Calculated properties

formula; symmetry; case; method; remark; result
formation of solid MoSi2 from MoO2Cl2(g), 2 SiCl4(g) and 7 H2(g) with release of 10 HCl(g) and 2 H2O(g); -; -; RPBE//rev-vdW-DF2; this method missed its lab check, putting depositions too far uphill; "reaction energy (electronic) 4.85 eV; reaction free energy ΔG(T = 200 °C, p_i = 1 bar for each gas) 3.53 eV; reaction free energy ΔG(T = 300 °C, p_i = 1 bar for each gas) 3.17 eV; reaction free energy ΔG(T = 400 °C, p_i = 1 bar for each gas) 2.83 eV"
Ga dangling bond with two As and one O back-bond near the Al2O3/cation-terminated In0.5Ga0.5As(001) interface; -; 0.5 Å into the In0.5Ga0.5As from interface 2, the lower cation-terminated (001) face of In0.5Ga0.5As against Al2O3, total charge 0, reaction: Ga-H → bare Ga + H in a nearby bond; RPBE + transition-state theory with a kT/h prefactor; "one path at one site in one model; the bonds that change differ from those named; not checked against measurements"; "log10(k_forward [s⁻¹]), ZPE included, at 125 °C 1.7; log10(k_forward [s⁻¹]), ZPE included, at 400 °C 6.5"
Si2CN4; Aea2; germanium dopant on a carbon site (Ge(C)); r²SCAN; -; "nearest-neighbour distance d_NN of Ge (neighbour: N), charge -2 1.80 Å; Ge dopant offset from the lattice site at q = -2 1.31 Å"
gaseous GeMe2Br⁻; -; singlet, anion of: bromodimethylgermanium; ωB97X-D3(BJ); -; ZPE correction 1.969 eV
O vacancy in the vicinity of the a-InGaZnO4/a-SiO2 interface; -; 1.2 Å into the amorphous InGaZnO4 from interface 2, at a site bonded to 3 In; HSE06; "one site in one model; shallow levels aren't counted; includes a wider rearrangement of the stack; a lower structure may be missing"; "equilibrium trap charge state with E_F at E_v of a-InGaZnO4 2 e; stable defect charge for the Fermi level at the bottom of the conduction band of amorphous InGaZnO4 0.00 e"
wurtzite AlN; P63mc; O on N's site next to a vacancy of Al, charge -1, spin 1/2, about C1 symmetry, nucleus: N with 4 Al at 1.88 to 1.90 Å, 2.9 Å from the atom with the most spin; PBEsol on HSE06 geometries; -; "¹⁴N Fermi contact hyperfine constant 2.13 MHz; axial part b of the ¹⁴N hyperfine interaction (A∥ = a_iso + 2b) 1.67 MHz; ¹⁴N NQCC 0.01 MHz; spin-up minus spin-down electron count in the atom's Voronoi cell 0.030 electrons"
amorphous SiO2 with 4.1 OH/nm²; -; "reaction [C4H10O3P]* + Ru(chd)(CO)3 → [C4H10O3P]Ru(chd)(CO)2* + CO (Ru(chd)(CO)3 = tricarbonyl(1,3-cyclohexadiene)ruthenium) at a full inhibitor layer of butylphosphonic acid (bound by BuPO3H2 + OH* → PC4H10O3* + H2O; 3.4 per nm²), 1.45 nm² cell, gas at 10 Pa"; transition-state theory on ωB97M-V//r2SCAN+rVV10; "not checked against measurements; from a constrained structure, not a true saddle; one patch of a glass that a learned potential made; the slab has a lower form; with estimated vibrations"; "log10(net TOF / s⁻¹) at 150 °C, without competing reactions -9.4; log10(net TOF / s⁻¹) at 250 °C, without competing reactions -7.7; log10(net TOF / s⁻¹) at 350 °C, without competing reactions -6.5"
reaction Rh(CH2CHCHCH2)(Cp)* + O* → Rh(CH2CHCCH2)(Cp)* + OH* on Rh(111); -; -; RPBE//rev-vdW-DF2; -; activation energy relative to the separately adsorbed reactants 1.78 eV